Computed values

Nb-substituted 2H-MoSe2 (P63/mmc, 4.17% of Mo replaced, N_Nb = 6.7×10²⁰ cm⁻³), layered bulk, neutral dopants in a periodic supercell, undoped r2SCAN+rVV10 lattice parameters, without SOC / LAK on r2SCAN+rVV10 geometries (remark: not checked against measurements; the sampled k-points may miss some valleys) / Fermi level below the valence band edge 0.256 eV / Fermi level below the conduction band edge 1.282 eV
1.5×10²¹ cm⁻³ In-doped Si3Ge (P-4m2 host, Ge-site dopant fraction 12.5%), ordered alloy, neutral dopants in a periodic supercell, undoped r2SCAN lattice parameters, without SOC / HSE06 on r2SCAN geometries (remark: not checked against measurements) / Fermi level below the valence band edge (undoped host with as many holes in rigid bands) 0.423 eV / density of states at the Fermi level (undoped host with as many holes in rigid bands) 5.9e+21 per eV per cm³